First-principles data

crystal; space group; theory; result
Sc5ZrPd6; Immm; DFT (r2SCAN); "orbital-resolved DOS at EF for Sc 3d (eV⁻¹ per Sc atom) 0.81; orbital-resolved DOS at EF for Zr 4d (eV⁻¹ per Zr atom) 1.19; orbital-resolved DOS at EF for Pd 4d (eV⁻¹ per Pd atom) 0.22"
SrB6; Pm-3m; DFT (r2SCAN); "orbital-resolved DOS at EF for Sr 4d (eV⁻¹ per Sr atom) 0.013; orbital-resolved DOS at EF for B 2p (eV⁻¹ per B atom) 0.008"